formula	space group	theory	ΔE_mix vs. R3m B2SbAs and R3m Al2SbAs [meV atom⁻¹]
AlBSbAs	Pm	DFT-r2SCAN	208.2